Simulation summary

We ran rev-vdW-DF2 on V₂Zr₂Se₇Te in Pm and found that its average DOS within approximately ±0.4 eV of the Fermi level is 0.555 states/eV per atom, its spin polarisation near the Fermi level is 57.86 % and its max. atomic spin moment m_s is 1.257 Bohr magnetons.
We ran HSE06 on Sc₄IrAg₂Zn in R3̄m (pressurized to 12 GPa) and found that its mean atomic volume is 17.1 A^3/atom.
When CrAu₃ in Pm3̄m (parallel spins) is calculated with LDA, the mean atomic volume is 16.0 A^3/atom.
We ran LDA on CTe₂ in Pbcn and found that its formation energy is 1.30 eV per atom.
We ran HLE17 on Pb5HgSe6 in C2/m (+1.5% biaxial strain in the (001) plane) and found that its computed E_g (direct) is 1.372 eV.
When Y₅Ti₃N₈ in R3̄m (uniaxial [11̄00] strain of +0.8%) is calculated with PBEsol+DMFT, the largest paramagnetic-state d-shell local moment at long times is 0.106 Bohr magnetons, the maximum equal-time d-shell moment is 1.365 Bohr magnetons and the quasiparticle mass enhancement factor m*/m_b is 1.129.
When C₆H₄F₄Br₂N₂ in P1̄ (in the unit cell of C₆H₄F₄I₂N₂) is calculated with HSE06+D3 (remark: doubtful), the conduction-band effective mass is 6.47 m_e.
We ran HSE06 on La5Y3Sb8 in R-3m (+1.5% biaxial strain in the (0001) plane) and found that its mean atomic volume is 33.3 A^3/atom.